DFT results

At the r2SCAN+D3(BJ)+SOC level, ordered Sr0.75Ca0.25S (Cmmm) shows an enthalpy of formation of -2.56 eV/atom.
At the PET-MAD-S 1.6 (machine-learned potential) level, Zn2Pb3S3Se2 (R-3m) shows an enthalpy of formation of -0.62 eV/atom.
According to PET-OMAD-S (machine-learned potential), InAl3Bi4 (Cm) has an enthalpy of formation of 0.10 eV/atom.
At the vdW-DF-cx level, MoRhPt (I4mm) (remark: doubtful: it includes the strain energy of another functional's geometry) shows an enthalpy of formation of -0.27 eV/atom.
According to DFT-LDA, InSnIBr2 (C2/m) (remark: doubtful: it includes the strain energy of another functional's geometry) has an enthalpy of formation of -0.82 eV/atom.
At the DFT (PBEsol) level, Sc3Si (Pm-3m) shows an enthalpy of formation of -0.41 eV/atom.
At the DFT (r2SCAN) level, Li2SiF6 (P-31m) shows an enthalpy of formation of -3.36 eV/atom. In the lab, Li2SiF6 (P321) shows a formation enthalpy of -2880 kJ/mol (298.15 K).
At the WC level, BaCaW2O8 (I-4) shows an enthalpy of formation of -2.75 eV/atom.
According to DFT-LDA, YIn3Sc4Te4 (I4mm) (remark: doubtful: it includes the strain energy of another functional's geometry) has an enthalpy of formation of -0.51 eV/atom.
According to PBEsol+D3(BJ), BaGa2B2O7 (R32) has an enthalpy of formation of -2.37 eV/atom.
At the DFT (PBEsol) level, ScZrNi4Ga2 (P-6m2) shows an enthalpy of formation of -0.61 eV/atom.
At the DFT (PBEsol) level, SrCa3Hg2Ge2 (P-4m2) shows an enthalpy of formation of -0.64 eV/atom.
At the DFT (r2SCAN) level, Hg2Zn3STe4 (R3m) shows an enthalpy of formation of -0.41 eV/atom.
According to SevenNet-l3i5 (machine-learned potential), ordered Ga0.5In0.5Bi (R3m) has an enthalpy of formation of 0.03 eV/atom.
At the hybrid DFT (HSE06) level, Al4P3As (R-3m) shows an enthalpy of formation of -0.36 eV/atom.
According to TM, HfW2MoSi4 (Pm) (remark: doubtful: it includes the strain energy of another functional's geometry) has an enthalpy of formation of -0.41 eV/atom.
According to DFT (PBEsol), ordered WGe0.5Si1.5 (Cm) has an enthalpy of formation of -0.33 eV/atom.
According to DFT (PBEsol), Ca2CdS3 (Immm) has an enthalpy of formation of -1.42 eV/atom.
According to DFT (PBEsol), Sn2GeSi (P-6m2) has an enthalpy of formation of 0.08 eV/atom.
At the DFT (r2SCAN) level, Li5NI2 (Immm) shows an enthalpy of formation of -1.03 eV/atom.
At the SOGGA11 level, ullmannite-type IrBiTe shows an enthalpy of formation of -0.43 eV/atom.
At the hybrid DFT (HSE06) level, Mg5ZnO6 (P-3m1) (remark: doubtful: it includes the strain energy of another functional's geometry) shows an enthalpy of formation of -2.57 eV/atom.
At the DFT-LDA level, MoPd6Zn (P4/mmm) (remark: doubtful: it includes the strain energy of another functional's geometry) shows an enthalpy of formation of -0.24 eV/atom.
At the hybrid DFT (HSE06) level, Pd2AgSb (Fm-3m) shows an enthalpy of formation of -0.45 eV/atom.
According to hybrid DFT (HSE06), SrAuGa3 (I4mm) has an enthalpy of formation of -0.55 eV/atom.
According to DFT (r2SCAN), LiRuF6 (R-3) has an enthalpy of formation of -2.34 eV/atom.
According to SOGGA, Au2ZnGe (Fm-3m) has an enthalpy of formation of 0.01 eV/atom.
According to OFR2, NaLuTe2 (R-3m) has an enthalpy of formation of -1.37 eV/atom.
According to hybrid DFT (HSE06), HgCd4Se4Te (Imm2) has an enthalpy of formation of -0.64 eV/atom.
At the DFT-LDA level, HfNb3P4 (Pm-3m) shows an enthalpy of formation of -0.85 eV/atom.
At the r2SCAN+D3(BJ)-ATM+SOC level, HfPt2S3Se3 (Cm) (remark: doubtful: it includes the strain energy of another functional's geometry) shows an enthalpy of formation of -0.83 eV/atom.
At the DFT-LDA level, Ag2PbSTe2 (Cmc2_1) shows an enthalpy of formation of 0.02 eV/atom.